First-principles data

With r2SCAN+rVV10, we obtain for Au(i) in ordered AlSb0.75As0.25 (P-43m) (ordered phase of the alloy) (remark: this charge state isn't settled) a distance between Au and its nearest neighbor Al in the 0 charge state of 2.70 Å.